DFT results

formula & symmetry & method & average volume per atom [Å³ per atom] \\
\hline
In2NP & P3m1 & PET-MAD-S 1.6 (machine-learned potential) & 20.3 \\